{"compound": "Zr2GeC MAX phase", "system": "+1.5% biaxial strain in the (0001) plane", "method": "DFT (r2SCAN)", "electronic density of states near the Fermi level (within about 0.2 eV) [states/eV per atom]": 0.382, "strain energy per atom [meV/atom]": 6.198, "mean in-plane normal stress in the tension-positive convention [GPa]": 3.944}
{"compound": "Mn5V3", "space_group": "Cmmm", "system": "on the lattice of Mo5V3", "method": "AM05", "remark": "doubtful", "electronic density of states near the Fermi level (within about 0.2 eV) [states/eV per atom]": 0.940, "spin polarization around the Fermi energy [%]": -35.32, "largest local magnetic moment (spin contribution) [μB]": 3.229}
{"compound": "ScMnSi", "space_group": "P4/nmm", "method": "DFT (LDA)", "electronic density of states near the Fermi level (within about 0.2 eV) [states/eV per atom]": 1.009, "spin polarization around the Fermi energy [%]": -13.13, "elastic tensor component C11 [GPa]": 111.0, "elastic tensor component C12 [GPa]": 116.9, "elastic tensor component C13 [GPa]": 98.43, "elastic tensor component C33 [GPa]": 224.8}
{"compound": "tetragonal Ni4Y2MgSi3", "space_group": "P-4m2, No. 115", "system": "+1% biaxial strain in the (110) plane", "method": "rMGGAC", "remark": "doubtful: the run may have ended in a false, metastable or unconverged electronic or spin state", "electronic density of states near the Fermi level (within about 0.2 eV) [states/eV per atom]": 0.601}